Calculated properties

We ran r²SCAN+rVV10 on a Mo atom (bonded to 4 N) of intact adsorbed Mo(NtBu)2(NMe2)2 on a-SiO2 with F coverage of 4.1 nm⁻² (coverage 0.69 per nm²) (remark: one small patch, and a learned potential made the glass; the surface is metastable, as it has a lower form) and found that its shortest Mo–N bond length is 1.74 Å, its distance from Mo to its farthest bonded N neighbor is 2.22 Å and its height along the surface normal, measured from the adsorbate-free slab's topmost heavy atom is 1.3 Å.

When Be in solid solution in TiSi2 [Cmcm, No. 63] (rich limits set by the pure elements or spontaneous vacancies, ignoring other compounds) is calculated with RPBE on r²SCAN geometries (remark: not checked against measurements), the activation energy for interstitial diffusion at equilibrium under Ti-rich conditions, referenced to the most stable site is 4.53 eV and the activation energy for interstitial diffusion at equilibrium under Si-rich conditions, referenced to the most stable site is 3.84 eV.

When the reaction O-H* + SiH2(NEt2)2 → O-SiH2(NEt2)* + HNEt2 (first ligand exchange) on wurtzite ZnO(10-10) surface, hydroxylated to 3.0 terminal OH nm⁻² and 3.0 bridging OH nm⁻², with 3.0 H2O nm⁻² (1.34 nm² cell) is calculated with RPBE//r²SCAN+rVV10 (remark: r2SCAN+rVV10 missed its lab check on barriers; a higher saddle may lie on the way; a lower path may exist; crowded by its periodic images; the by-product is still bonded), the reverse barrier (largest rise from a minimum to a saddle) is 0.22 eV.

We ran r2SCAN on an In atom (bonded to 6 O; 2.91 Å from the defect) at interstitial H (charge +1; as a hydroxyl; nearest metals Ga at 2.5 Å, In at 2.6 Å, In at 2.9 Å, Ga at 3.1 Å and Ga at 3.2 Å) in amorphous In-Ga oxide (In:Ga = 1:1) (remark: such values missed their lab check, which had only other elements; a learned potential made the glass) and found that its indium-115 quadrupolar coupling C_Q is -250 MHz and its electric-field-gradient (EFG) asymmetry η is 0.28.

When an O vacancy near the interface of SiO2 on Si0.75Ge0.25(001) strained to Si (5.7 Å into the amorphous SiO2 from interface 1, total charge 0, reaction: Si-Si + HCl → Si-Cl + H-Si) is calculated with RPBE (remark: one path at one site in one model; an end point may not be fully relaxed; may include a change elsewhere in the stack; more than one step, with one saddle converged; the reactants have a lower arrangement; not checked against measurements), the forward activation energy is 1.49 eV.

We ran HSE06 on Sn on Si's site next to Te on Si's site in diamond cubic Si [Fd-3m] (net spin 1 μB at charge +1 and 0 μB at charge 0) (remark: depends on the cell's size; such values missed their lab check) and found that its emission FWHM at 0 K for electron capture in charge state +1 is 0.04 eV and its emission linewidth at 0 K for hole capture by the 0 charge state is 0.05 eV.

We ran r2SCAN on an O atom (bonded to 2 Ga and 2 Zn; 3.61 Å from the defect) at interstitial H (charge +1; as a hydroxyl; nearest metals Ga at 2.4 Å, Zn at 2.6 Å, Zn at 2.6 Å, Ga at 2.6 Å and Zn at 2.7 Å) in amorphous GaZnO_x (Ga/Zn = 1/1) (remark: such values missed their lab check; a learned potential made the glass) and found that its ¹⁷O quadrupole coupling C_Q (eQV_zz/h) is 4.79 MHz and its electric-field-gradient (EFG) asymmetry η is 0.56.

When crystalline BP (F-43m) containing 6.25 Sn_B impurities per hundred B sites (2.7×10²¹ cm⁻³) (periodic array of neutral dopants, at the undoped r2SCAN lattice, no spin-orbit coupling) is calculated with HSE06 on r²SCAN geometries (remark: not checked against measurements), the free electrons per dopant is 1 and the calculated host bandgap before doping is 1.962 eV.